formula  space group  case  method  remark  result
ordered Ge₀.₅Si₀.₅O₂  P-42₁m, No. 113  (100) surface plane, 6.5 Å film  DFT (PBE)  -  theoretical band gap 2.97 eV
PtSrGe₃  I4mm, No. 107  -  PET-OMat-S (machine-learned potential)  -  volume 21.1 Å³/atom
BiFeV  F-43m, No. 216  W at the vanadium position (W_V), 1 in 8  vdW-DF-cx  doubtful: the moment doesn't fit the electron count, so bands are partly filled on this k-mesh  net spin moment of the cell 0.778 μB; largest spin moment on one atom 0.226 μB
ordered Ge₁.₅Si₁.₅N₄  R3, No. 146  -  DFT-LDA  -  theoretical widest gap near the Fermi level 2.800 eV; theoretical gap between filled and empty levels 2.800 eV